DFT results

PET-OMat-S (machine-learned potential) run on AlW₂Ti₂C₃ (P3m1) finished: cell volume per atom = 12.1 Å^3/atom
DFT (PBE) run on Li₃Ge₂ (P4/mbm) finished: frequency of the lowest Γ-point optical mode (negative values denote imaginary frequencies) = 76.23 cm-1
EAM (force field) run on CuAu₂Zr₆ (C2/m) (remark: doubtful: it relaxed to a cell whose proportions differ from the given one's by over 8%) finished: isotropic shear modulus μ (Hill approximation) = 24.08 GPa, Young's modulus (Voigt–Reuss–Hill average) = 67.56 GPa
WC run on GaN (gallium mononitride) (R3̄m) finished: energy relative to zinc blende = 514.0 meV/atom
DFT (PBEsol) run on NbTe₂ (niobium(IV) telluride), ultrathin sheet finished: near-Fermi-level density of states (DOS, window half-width ≈ 0.2 eV) = 1.133 states/eV per atom
DFT (PBEsol) run on ordered MnS₀.₅Se₀.₅ (P3m1), -0.8% biaxial strain parallel to (101̄0) (remark: not the ground state) finished: magnetization M = 2.44 μ_B/atom
DFT-LDA run on ordered CdTe₀.₇₅Se₀.₂₅ (P4̄3m), under biaxial strain of +3% in the (111) plane, other dimensions fixed finished: energy difference ΔE with respect to the unstrained lattice = 17.55 meV/atom, ⟨σ∥⟩ (tension positive) = 2.925 GPa
r2SCAN meta-GGA run on naquite (iron monosilicide), -2% biaxial strain parallel to (111) finished: energy difference ΔE with respect to the unstrained lattice = 15.47 meV/atom, ⟨σ∥⟩ (tension positive) = -11.87 GPa